Crystal; Symmetry; Case; Functional; Remark; Result
hexagonal W2N3; P63/mmc, No. 194; -; r2SCAN; -; "density 11.80 g/cm³; cohesive energy 6.25 eV/atom; states at Fermi level 0.371 per eV per atom"
ZnTe containing 10^19 P atoms/cm³, grown at 1000 °C and anion richness 0.3 (0 = anion-poor, 1 = anion-rich); -; -; HSE (33% exact exchange) defect and phase energies in mass action; -; supersaturation -0.284 eV
CsCl-type AgCd(210) surface; -; -; r2SCAN; -; work function 4.08 eV
monoclinic MgInAlO4; P2/m, No. 10; -; r2SCAN+rVV10; -; formation energy -2.74 eV/atom
hexagonal La2Os2Br; P-6m2, No. 187; -; r2SCAN; -; formation energy -0.81 eV/atom
rhombohedral RaBaO2; R-3m, No. 166; -; r2SCAN; -; formation energy -2.64 eV/atom
tetragonal FeO2; P42/mnm, No. 136; -; r2SCAN+U; -; "shear modulus 68 GPa; Young's modulus 177 GPa"
monoclinic RaBeSe2; C2/m, No. 12; -; r2SCAN+rVV10; -; volume 26.4 Å³/atom
dilute Sb in Ir (700 °C, +0.5 GPa); -; -; VASP (PBE); positive pressure is hydrostatic tension; "solute-vacancy binding energy 0.486 eV; solute's relaxation volume 5.28 Å³; attempt frequency 2.13 THz; log10 of the solute's D in cm²/s -18.36"
Pd on Pd(100) at −2% strain, at 368 K and 0.001 ML/s; -; -; PBE hop and exchange barriers with kinetic Monte Carlo; -; atoms swapped into the seed 0.0 %
CaNiPtSi2; I4mm; (101) surface, no spin; r2SCAN; -; surface energy 1.37 J/m2
TlCl3; Pnnm; (103) surface; r2SCAN+rVV10; -; surface energy 0.23 J/m2
tetragonal YRu2Si2; I4/mmm, No. 139; -; PBE; -; net magnetic moment 0.00 μB/atom
rhombohedral TlHg2TaO6; R-3, No. 148; -; r2SCAN+rVV10; -; formation energy -1.45 eV/atom
hexagonal BaCuAs(10-12) surface; P63/mmc, No. 194; -; PBE; -; work function 2.86 eV
PbMg(BO3)2; R-3; -; r2SCAN+rVV10; -; volume 10.0 Å³/atom